Task: estimate the r2SCAN result for Se substituting for P in K2NaInP2 (space group C2/c) (1 in 8) (remark: doubtful: the moment doesn't fit the electron count, so bands are partly filled on this k-mesh).
Answer: net μ_spin per cell 0.556 μB and maximum spin magnetic moment on a single atom 0.061 μB

Task: estimate the HSE06 result for a (0 0 1)-oriented surface of CrSbS3 (chromium antimony trisulfide) (space group Pnma, #62) (film 6.3 angstroms in thickness).
Answer: electron affinity 3.66 eV

Task: estimate the HSE06 result for a neutral B vacancy defect (v_B) in UB2 (uranium diboride) (space group P6/mmm, #191) (36-atom supercell).
Answer: DOS within ~0.4 eV of E_F 0.628 states/eV per atom

Task: estimate the MS-PBEl result for a Nb2CSb(11-20) slab (space group R-3m, #166) (film 11.4 angstroms in thickness) (remark: doubtful: it includes the strain energy of another functional's geometry).
Answer: E_surf 1.95 J/m2

Task: estimate the PBEsol result for Cs2PtF6 (cesium hexafluoroplatinate(IV)) (space group P-3m1, #164).
Answer: atomic volume 18.4 Å^3/atom

Q: What does PET-OMat-S (machine-learned potential) give for Na substituting for Sn in NiAs-type PtSn (space group P63/mmc) (1 in 16)?
A: The ΔE_sub is 0.82 eV.

Q: What does r2SCAN give for Sb substituting for Cu in NiAs-type SnCu (space group P63/mmc) (1 in 16)?
A: The unit-cell parameter a is 4.217 Å, the cell length c is 5.040 Å, the mean distance between the dopant and its 8 nearest neighbours is 2.893 Å and the change in cell volume per atom is 4.366 %.

Task: estimate the LDA result for Fe2Rh4Pt3 (space group C2/m) (remark: not the ground state).
Answer: net spin moment 0.68 μB/atom

Q: What does rev-vdW-DF2 give for a 2D sheet of W2SeTe3 (space group P2_1/m, #11) (number of layers: 1) (remark: doubtful)?
A: The valence band maximum below the vacuum level is 5.12 eV.

Q: What does rev-vdW-DF2 give for a Sr2PbGe2(1 0 0) slab (space group Cmmm, #65) (film 8.1 angstroms in thickness) (remark: doubtful: it includes the strain energy of another functional's geometry)?
A: The E_surf is 0.81 J/m2.

Q: What does r2SCAN give for neutral H in an interstitial position (H_i) in YAg6Al4 (space group P-6m2, #187) (33-atom supercell)?
A: The DOS within ~0.4 eV of E_F is 0.286 states/eV per atom.

Task: estimate the HSE06 result for Ta4Mo3 (space group P6/mmm).
Answer: DOS within ~0.4 eV of E_F 0.627 states/eV per atom

Q: What does DD-r²SCANH give for a Ca-for-Rb substitution (Ca_Rb) in CsRb2MgBr5 (space group Immm, #71) (1 in every 8 substituted)?
A: The theoretical largest gap near E_F is 5.319 eV and the maximum spin magnetic moment on a single atom is 0.060 μB.

Q: What does MACE-MPA-0 (machine-learned potential) give for Co3PtNi2Cu2Al8 (space group I4mm, #107)?
A: The G_H is 69.12 GPa, the isotropic Young's modulus in the Voigt–Reuss–Hill (VRH) scheme is 182.3 GPa, the Γ-point frequency of the computational cell's topmost phonon branch is 348.2 1/cm, the ΔE_mix vs. P4mm Co2NiCuAl4 and P4mm Pt2NiCuAl4 is 3.674 meV atom⁻¹, the Poisson's ratio (Voigt–Reuss–Hill average) is 0.319 and the v_L (polycrystal) is 6.111 km s⁻¹.

Task: estimate the HSE06 result for a Ga-for-Ge substitution (Ga_Ge) (9-fold site) in Y5Ge6 (space group Cmmm, #65) (16.7% Ga doping).
Answer: DOS within ~0.4 eV of E_F 0.402 states/eV per atom

Task: estimate the BLYP result for a neutral Rh vacancy in RhAu2Bi4 (space group C2/m) (28-atom cell).
Answer: DOS within ~0.4 eV of E_F 0.482 states/eV per atom